1. ordered Hf₀.₅Ti₀.₅N(110) slab (space group P4/mmm, tetragonal), film thickness 4.4 Å: DFT (PBEsol) surface energy σ 1.62 J/m²
2. ordered Zr₀.₅Ti₀.₅Se₂ (space group P2/m, monoclinic), nanosheet, 1-layer slab: DFT (PBE) (remark: doubtful) density of states N(E) averaged over approximately EF ± 0.2 eV 0.169 states/eV per atom
3. HfSnSe2Te2 (space group Pm), sheet, 2 layers: rev-vdW-DF2 (remark: doubtful) electron work function 5.54 eV
4. WMo2TaN4 (space group P-6m2): r²SCAN+SOC density of states N(E) averaged over approximately EF ± 0.4 eV 0.322 states/eV per atom
5. hexagonal LiO (space group P63/mmc), N substituting for O, 1 in 16: DFT (PBE) net spin magnetic moment per cell 1.001 μ_B, largest local spin magnetic moment μ_spin 0.426 μ_B
6. ordered PtS₀.₅Se₁.₅ (space group Pm, monoclinic): r²SCAN+rVV10 calculated VBM–CBM gap 0.00 eV
7. NbO₈Ti₂W (space group Cm, monoclinic), neutral fluorine interstitial, simulation box of 36 atoms: DFT (PBE) density of states N(E) averaged over approximately EF ± 0.4 eV 0.122 states/eV per atom
8. In2AlP3 (space group I-4m2), (100) surface, 6.1 Å film: HSE06@PBE calculated VBM–CBM gap 1.10 eV